Computed values

Q: What does r²SCAN give for Zr2CrNi9 in P4/mmm?
A: The electrons per atom (filled shells, Zr 4d) is 3.3, the band centre from the Fermi level (filled shells, Zr 4d) is -3.30 eV, the electrons per atom (filled shells, Cr 3d) is 5.0, the band centre from the Fermi level (filled shells, Cr 3d) is -2.32 eV, the electrons per atom (filled shells, Ni 3d) is 8.9 and the band centre from the Fermi level (filled shells, Ni 3d) is -2.12 eV.

Q: What does r²SCAN give for orthorhombic Au$_4$InMg in Cmmm?
A: The electrons per atom (filled shells, Au 5d) is 9.7, the band centre from the Fermi level (filled shells, Au 5d) is -4.68 eV, the electrons per atom (filled shells, In 5s) is 1.3, the band centre from the Fermi level (filled shells, In 5s) is -6.33 eV, the electrons per atom (filled shells, In 5p) is 2.6 and the band centre from the Fermi level (filled shells, In 5p) is -4.05 eV.

Q: What does r²SCAN give for Ba2Au12Ga7 in P-3?
A: The electrons per atom (filled shells, Ga 4p) is 2.4 and the band centre from the Fermi level (filled shells, Ga 4p) is -3.63 eV.

Task: estimate the r2SCAN+U+rVV10 result for triclinic C$_8$H$_{16}$Mn$_3$N$_6$O$_{16}$ in P$\bar{1}$.
Answer: electrons per atom (filled shells, N 2p) 3.4, band centre from the valence band top (filled shells, N 2p) -5.01 eV, electrons per atom (filled shells, H 1s) 0.4 and band centre from the valence band top (filled shells, H 1s) -8.68 eV

Q: What does r²SCAN give for orthorhombic Nb$_4$Pt$_3$Ru in Pmmm?
A: The electrons per atom (filled shells, Nb 4d) is 4.2, the band centre from the Fermi level (filled shells, Nb 4d) is -2.49 eV, the electrons per atom (filled shells, Ru 4d) is 7.3, the band centre from the Fermi level (filled shells, Ru 4d) is -2.39 eV, the electrons per atom (filled shells, Pt 5d) is 8.8 and the band centre from the Fermi level (filled shells, Pt 5d) is -4.14 eV.

Q: What does r²SCAN give for orthorhombic RhRu$_3$Ti$_4$ in Pmmm?
A: The electrons per atom (filled shells, Ti 3d) is 2.7, the band centre from the Fermi level (filled shells, Ti 3d) is -3.00 eV, the electrons per atom (filled shells, Ru 4d) is 7.4, the band centre from the Fermi level (filled shells, Ru 4d) is -3.30 eV, the electrons per atom (filled shells, Rh 4d) is 8.3 and the band centre from the Fermi level (filled shells, Rh 4d) is -3.80 eV.

Task: estimate the r²SCAN result for monoclinic NSe$_5$Zr$_4$ in C2/m.
Answer: electrons per atom (filled shells, Zr 4d) 2.6, band centre from the Fermi level (filled shells, Zr 4d) -2.99 eV, electrons per atom (filled shells, N 2p) 4.1, band centre from the Fermi level (filled shells, N 2p) -4.96 eV, electrons per atom (filled shells, Se 4p) 4.5 and band centre from the Fermi level (filled shells, Se 4p) -3.13 eV

Task: estimate the r²SCAN result for tetragonal Al$_5$NbNi$_4$ in P4/mmm.
Answer: electrons per atom (filled shells, Nb 4d) 4.4, band centre from the Fermi level (filled shells, Nb 4d) -2.30 eV, electrons per atom (filled shells, Ni 3d) 9.0, band centre from the Fermi level (filled shells, Ni 3d) -2.41 eV, electrons per atom (filled shells, Al 3p) 2.3 and band centre from the Fermi level (filled shells, Al 3p) -4.36 eV

Task: estimate the r²SCAN result for monoclinic BiInNa$_2$S$_4$ in P2/m.
Answer: electrons per atom (filled shells, Bi 6s) 2.0, band centre from the valence band top (filled shells, Bi 6s) -9.55 eV, electrons per atom (filled shells, Bi 6p) 2.1, electrons per atom (filled shells, In 5s) 0.9, band centre from the valence band top (filled shells, In 5s) -5.90 eV and electrons per atom (filled shells, In 5p) 1.5

Q: What does r²SCAN give for monoclinic CdMgRb$_4$Sn$_2$ in C2/m?
A: The electrons per atom (filled shells, Rb 4p) is 6.0, the band centre from the valence band top (filled shells, Rb 4p) is -12.60 eV, the electrons per atom (filled shells, Cd 4d) is 10, the band centre from the valence band top (filled shells, Cd 4d) is -8.83 eV, the electrons per atom (filled shells, Sn 5s) is 1.7 and the band centre from the valence band top (filled shells, Sn 5s) is -6.38 eV.

Task: estimate the r²SCAN result for tetragonal AlGe$_4$Ru$_5$ in P4/mmm.
Answer: electrons per atom (filled shells, Ge 4p) 2.5 and band centre from the Fermi level (filled shells, Ge 4p) -4.81 eV

Task: estimate the r2SCAN+U result for triclinic Ca$_5$Mn$_3$O$_{24}$Ti$_5$Y$_3$ in P1.
Answer: electrons per atom (filled shells, O 2p) 5.1 and band centre from the valence band top (filled shells, O 2p) -3.88 eV

Task: estimate the r²SCAN result for KNiPu2S4 in Cmcm.
Answer: electrons per atom (filled shells, K 3p) 6.0, band centre from the Fermi level (filled shells, K 3p) -14.37 eV, electrons per atom (filled shells, Ni 3d) 8.7, band centre from the Fermi level (filled shells, Ni 3d) -1.82 eV, electrons per atom (filled shells, Pu 6d) 2.1 and electrons per atom (filled shells, Pu 5f) 5.3

Q: What does r2SCAN+U give for orthorhombic CeAl$_2$CmO$_6$ in Imm2?
A: The electrons per atom (filled shells, Ce 5d) is 1.2, the band centre from the valence band top (filled shells, Ce 5d) is -5.08 eV, the electrons per atom (filled shells, Ce 4f) is 1.2, the band centre from the valence band top (filled shells, Ce 4f) is -0.36 eV, the electrons per atom (filled shells, Al 3p) is 0.6 and the band centre from the valence band top (filled shells, Al 3p) is -6.36 eV.

Task: estimate the r²SCAN result for trigonal N$_2$STh$_2$ in P$\bar{3}$m1.
Answer: electrons per atom (filled shells, S 3p) 4.6 and band centre from the valence band top (filled shells, S 3p) -2.56 eV

Q: What does r²SCAN give for tetragonal GeLa$_2$Rh$_4$Sb$_3$ in P$\bar{4}$m2?
A: The electrons per atom (filled shells, Ge 4s) is 1.4, the band centre from the Fermi level (filled shells, Ge 4s) is -8.84 eV, the electrons per atom (filled shells, Ge 4p) is 2.7, the band centre from the Fermi level (filled shells, Ge 4p) is -3.23 eV, the electrons per atom (filled shells, Sb 5s) is 1.5 and the band centre from the Fermi level (filled shells, Sb 5s) is -10.24 eV.

Q: What does r²SCAN give for EuAu5Ga in I-4m2?
A: The electrons per atom (filled shells, Eu 5d) is 1.9, the band centre from the Fermi level (filled shells, Eu 5d) is -3.65 eV, the electrons per atom (filled shells, Eu 4f) is 6.8, the band centre from the Fermi level (filled shells, Eu 4f) is -0.28 eV, the electrons per atom (filled shells, Au 5d) is 9.7 and the band centre from the Fermi level (filled shells, Au 5d) is -4.64 eV.

Task: estimate the r²SCAN result for trigonal Au$_6$Ge$_2$SiSr$_3$ in P$\bar{3}$m1.
Answer: electrons per atom (filled shells, Si 3p) 3.5 and band centre from the Fermi level (filled shells, Si 3p) -4.18 eV

Q: What does r²SCAN give for YCo2Ga5 in Immm?
A: The electrons per atom (filled shells, Ga 4p) is 2.2 and the band centre from the Fermi level (filled shells, Ga 4p) is -3.83 eV.

Q: What does r²SCAN give for tetragonal GeNi$_2$Zn in P4/mmm?
A: The electrons per atom (filled shells, Ni 3d) is 9.0, the band centre from the Fermi level (filled shells, Ni 3d) is -2.10 eV, the electrons per atom (filled shells, Zn 3d) is 10, the band centre from the Fermi level (filled shells, Zn 3d) is -7.78 eV, the electrons per atom (filled shells, Ge 4s) is 1.5 and the band centre from the Fermi level (filled shells, Ge 4s) is -9.93 eV.

Q: What does r²SCAN give for orthorhombic Ag$_3$AuLa$_4$ in Pmm2?
A: The electrons per atom (filled shells, Au 5d) is 9.5 and the band centre from the Fermi level (filled shells, Au 5d) is -4.98 eV.

Q: What does r²SCAN give for Y3NiIn3Ge2 in P-62m?
A: The electrons per atom (filled shells, Y 4d) is 2.1, the band centre from the Fermi level (filled shells, Y 4d) is -2.56 eV, the electrons per atom (filled shells, Ni 3d) is 8.9, the band centre from the Fermi level (filled shells, Ni 3d) is -2.05 eV, the electrons per atom (filled shells, In 5s) is 1.1 and the band centre from the Fermi level (filled shells, In 5s) is -6.36 eV.

Q: What does r²SCAN give for cubic CoFe$_2$Sn in F$\bar{4}$3m?
A: The electrons per atom (filled shells, Fe 3d) is 6.8, the band centre from the Fermi level (filled shells, Fe 3d) is -2.61 eV, the electrons per atom (filled shells, Co 3d) is 8.0, the band centre from the Fermi level (filled shells, Co 3d) is -2.17 eV, the electrons per atom (filled shells, Sn 5s) is 1.4 and the band centre from the Fermi level (filled shells, Sn 5s) is -8.91 eV.

Q: What does r²SCAN give for cubic CuGaMgSc in F$\bar{4}$3m?
A: The electrons per atom (filled shells, Sc 3d) is 2.1, the band centre from the Fermi level (filled shells, Sc 3d) is -2.08 eV, the electrons per atom (filled shells, Cu 3d) is 9.8, the band centre from the Fermi level (filled shells, Cu 3d) is -3.25 eV, the electrons per atom (filled shells, Ga 4s) is 1.4 and the band centre from the Fermi level (filled shells, Ga 4s) is -6.79 eV.